First-principles data

Within r2SCAN ΔSCF on r2SCAN+rVV10 geometries, a surface O atom (bonded to H and Hf, and to Mo of the adsorbate; donating an H bond to O; 0.1 Å above the adsorbate-free surface's top heavy atom) beside intact adsorbed MoF6 on monoclinic HfO2(-111) hydroxylated to 2.3 bridged and 2.3 terminal OH groups/nm² (θ = 0.76 nm⁻²) (remark: its lab check passed, but had no case like this; partly dissociated, with a bond stretched by over 18%) is found to have a core-level O 1s binding energy (from the vacuum level of the adsorbate-free surface, calibrated to one measured line) of 537.10 eV, a core-level O 1s binding-energy shift (relative to the substrate's own line) of 1.90 eV, an initial-state part of the O 1s shift (relative to the substrate's own line) of 1.41 eV and a final-state (screening) part of the O 1s shift (relative to the substrate's own line) of 0.49 eV.

Within rev-vdW-DF2, the band of the O-H stretch of OH bonded to Ga (4 modes per cell) on hydroxylated β-Ga2O3(010) surface with 5.8 terminal and 5.8 bridging OH groups per nm² (lateral cell size 1.4 nm²) (remark: not checked against measurements) is found to have an infrared intensity (per cell, field normal to the surface) of 57 km/mol.

Butyl(dimethylamino)dimethylsilane adsorbed on methylated amorphous SiO2 (a model of SiOCH), with 2.8 Si-CH3 and 1.4 OH per nm² (1.45 nm² cell) was studied in transition-state theory on r2SCAN+rVV10 (remark: not checked against measurements; one patch of a glass that a learned potential made; the slab may have a lower form), where its Arrhenius activation energy of molecular desorption (250 °C) equals 0.96 eV, its log10 of the prefactor of molecular desorption in s⁻¹ (250 °C) equals 19.2, its log10 of the rate constant of molecular desorption in s⁻¹ (150 °C) equals 7.8, its log10 of the rate constant of molecular desorption in s⁻¹ (250 °C) equals 10.0, its log10 of the rate constant of molecular desorption in s⁻¹ (350 °C) equals 11.4 and its log10 of the rate constant of molecular desorption in s⁻¹ (450 °C) equals 12.5.

Within harmonic transition-state theory on r2SCAN+rVV10//rev-vdW-DF2, the reaction MoF3* → MoF2* + F* on Mo(110) (remark: the same calculation in rev-vdW-DF2 missed its lab check on barriers) is found to have a log10 of the forward rate constant in s⁻¹ (200 °C) of 9.2, a log10 of the forward rate constant in s⁻¹ (300 °C) of 9.8, a log10 of the forward rate constant in s⁻¹ (400 °C) of 10.2 and a log10 of the backward rate constant in s⁻¹ (300 °C, per site at unit coverages) of 5.3.

the gas-phase addition MoOF4 + H2O → Mo(OH)2F4 was studied in transition-state theory with Eckart tunneling on r2SCAN-D4//ωB97X-D3(BJ) (remark: not checked against measurements; may be far slower at low pressure), where its log10 of the rate constant in cm³ molecule⁻¹ s⁻¹ (100 °C, high-pressure limit) equals -24.2, its log10 of the rate constant in cm³ molecule⁻¹ s⁻¹ (200 °C, high-pressure limit) equals -22.0, its log10 of the rate constant in cm³ molecule⁻¹ s⁻¹ (300 °C, high-pressure limit) equals -20.4 and its log10 of the rate constant in cm³ molecule⁻¹ s⁻¹ (400 °C, high-pressure limit) equals -19.3.

a free-standing (110) film of 3 cation layers cut from zinc blende (F-43m) AlN (indexed on a 4.4 × 4.4 × 4.4 Å cell, bare) was studied in one-shot HSE06 on r2SCAN+rVV10 orbitals and geometries (remark: not checked against measurements), where its surface energy (mean of both faces) equals 2.6 J/m², its energy relative to the bulk wurtzite (P63mc) phase equals 1481.7 meV per cation and its energy of the crystal that it was cut from relative to the bulk wurtzite (P63mc) phase equals 51.4 meV per cation.

the second transition state in the aqueous cleavage of the Si-H bond of SiH(SiH3)2-H (a cluster model of silicon) by water (3 further explicit waters, in pure water, associative path; at this point: Si-H breaks and 2 H transfers) was studied in ωB97M-V/SMD//B3LYP-D4, where its Si-H Wiberg bond order (bond to the leaving group) equals 0.55, its intrinsic atomic orbital charge on the central Si equals 0.48 e and its intrinsic atomic orbital charge on the leaving H equals -0.32 e.

the reaction PH* → H* + P* on Si-terminated tetragonal MoSi2(112) was studied in optB88-vdW//rev-vdW-DF2 (remark: the same calculation in rev-vdW-DF2 missed its lab check; the surface itself rearranges; the barrier may be too low, as DFT didn't follow the whole path), where its activation barrier from the adsorbed reactant equals 0.23 eV.

Within PBE0-D3(BJ)//ωB97X-D3(BJ), dissociative ionization of gaseous MoHF4 into MoHF3 + F⁺ + 2 e⁻ by electron impact (remark: not checked against measurements) is found to have a thermochemical threshold energy at 0 K of 21.18 eV.

the reactant complex of the gas-phase ligand exchange Pt(CH3)2(cod) + AlH3 → PtH(CH3)(cod) + AlH2(CH3) (singlet; cod: 1,5-cyclooctadiene) was studied in ωB97X-D3(BJ), where its Al-C distance (bond that the reaction forms) equals 2.92 Å and its Al-C Mayer bond order (bond that the reaction forms) equals 0.09.

N diffusion in bulk fcc Rh was studied in r²SCAN (remark: this method missed its lab check), where its activation energy including any defect formation equals 1.24 eV.

Within RPBE ΔSCF on r2SCAN+rVV10 geometries, a surface Si atom (bonded to Si and Ti, and to 2 O of the adsorbate; 0.4 Å above the adsorbate-free surface's top heavy atom) beside reacted O2 (split into 2 × O (on Si and Ti)) on bare C54-phase TiSi2(001) (θ = 0.64 nm⁻²) (remark: its lab check passed, but had no case like this; the thin slab distorts; the surface is metastable, as it has a lower form; other products may be lower) is found to have a core-level Si 2p3/2 binding energy (from the Fermi level, calibrated to one measured line) of 100.43 eV and a core-level Si 2p3/2 binding-energy shift (relative to the substrate's own line) of 1.35 eV.

the gas-phase reaction Mo(CO)5(NCMe) → Mo(CO)5 + MeCN (NCMe: acetonitrile) was studied in a collision-limit estimate on r2SCAN-D4//PBE0-D3(BJ) (remark: not checked against measurements), where its log10 of an upper bound on the high-pressure rate constant in s⁻¹ (200 °C) equals 3.9, its log10 of an upper bound on the high-pressure rate constant in s⁻¹ (300 °C) equals 6.4 and its log10 of an upper bound on the high-pressure rate constant in s⁻¹ (400 °C) equals 8.2.

Zr-site Ru in monoclinic zirconia was studied in HSE, where its emission width at 300 K (hole capture at charge -1) equals 0.61 eV.

O-for-B substitution in a suspended h-BN monolayer was studied in rev-vdW-DF2 (remark: the same atoms are lower as another defect; the conduction band edge is a weakly bound state; such values missed their lab check), where its transition level below conduction band (+1/0) equals 4.65 eV and its transition level below conduction band (0/-1) equals 1.70 eV.

Within r2SCAN+rVV10, a shorted PbTiO3-based FeCAP (P4mm phase, (001) orientation) with V(001) electrodes (16 cation planes thick, ending in TiO2 below and PbO above, bcc V strained to fit the film, abrupt single-domain model) (remark: not checked against measurements; the electrode is strained by up to 7.9%; carriers spilled into the film in r2SCAN+rVV10, so barriers and fields reflect a pinned band edge, not the interface; sensitive to the k-mesh) is found to have a difference between the polarities in the two interfaces' mean electron barrier (polarized up minus down) of 0.14 eV.

An O atom (bonded to 1 In and 3 Zn; 3.79 Å from the defect) at an O vacancy (charge +2; the missing O was bonded to 1 In, 1 Ga and 2 Zn; nearest metals Zn at 2.1 Å, Zn at 2.2 Å, Ga at 2.2 Å, In at 2.3 Å and Ga at 2.9 Å) in a-InGaZnO4 (cooling rate 3 K/ps) was studied in HSE06 on r2SCAN geometries (remark: such values missed their lab check; a learned potential made the glass; the sign means little, as η is near 1), where its quadrupole coupling C_Q of ¹⁷O equals 1.09 MHz.

electron-impact production of F⁺ from gaseous CoF with neutral Co and 2 free electrons in the final state was studied in PBE0-D3(BJ)//ωB97X-D3(BJ) (remark: not checked against measurements; a ground state's spin is unsure), where its thermochemical threshold energy at 0 K equals 21.96 eV.

An In atom (bonded to 4 O and 1 H; to 5 O without the defect; 1.99 Å from the defect) at an O vacancy holding one H (charge +1; as H on metal; the missing O was bonded to 3 In; nearest metals In at 2.1 Å, In at 2.1 Å, In at 2.1 Å, Ga at 3.5 Å and In at 3.8 Å) in amorphous In-Ga-Zn oxide (In:Ga:Zn = 3:1:1) was studied in r²SCAN (remark: such values missed their lab check, which had only other elements; a learned potential made the glass), where its quadrupole coupling C_Q of ¹¹⁵In equals -119 MHz and its field-gradient asymmetry η equals 0.74.

Sn at the coincidence interface of Cu(111) with β-Si3N4(0001) (substituting on the most open Cu site, one solute atom per 0.50 nm², matched at 9:1 surface cells, rotated by 0°, Si3N4 strained by -0.3% and -0.3%) was studied in r²SCAN (remark: not checked against measurements; an idealized interface, with no sites tried inside the Si3N4), where its segregation energy from a substitutional site in bulk Cu (negative if bound) equals -0.43 eV.

Cl on the Al site at the Σ3 (112)[1-10] symmetric tilt grain boundary of CsCl-type NiAl (solute coverage of 1.24 nm⁻²) was studied in GGA-PBEsol (remark: not checked against measurements), where its segregation energy from the same sort of site in bulk NiAl (negative if bound) (most stable site) equals -0.69 eV.

Within ωB97M-V//r2SCAN+rVV10 with a CCSD(T) cluster correction, the reaction Si2H6 → SiH2(SiH3)* + H* (opening one of the surface's Si-Si bonds) on Si(110):H with one Si–H bond per top-layer atom (lateral cell area: 1.25 nm²) (remark: r2SCAN+rVV10 missed its lab check on barriers) is found to have a transition-state energy (relative to the separated reactants) of 2.65 eV.

Within PBE0-D3(BJ)/SMD//B3LYP-D4, the rupture of the Zr–N linkage of Zr(OH)3-NHZr(OH)3, a molecular model of the oxidised zirconium nitride surface, by the F⁻ anion in aqueous medium (3 additional explicit waters, etchant concentration 1 mol/L, via initial coordination of the entering group to the metal) (remark: this method missed its lab check; the change with temperature is unreliable; the metal has fewer neighbors than in many solids, so may react far more easily than its film; the metal may hold too few waters; ωB97M-V's barriers on metals are below measured ones; forms with a further bridge, which can be much lower, were left out) is found to have a log10 of the Eyring rate per bond in s⁻¹ (80 °C, 1 mol/L of etchant) of 5.2.

Within HISS, a normal near-interfacial Ge-Ge bond in a nitrided-GeO2-on-Ge structure ((001) orientation) (1.1 Å into the Ge from interface 2, total charge 0, reaction: among the atoms of Ge-Ge + H2O, a step that breaks Ge-Ge and O-H and forms Ge-H and Ge-H) (remark: one path at one site in one model; not checked against measurements) is found to have a reaction energy (final less initial state) of 1.08 eV.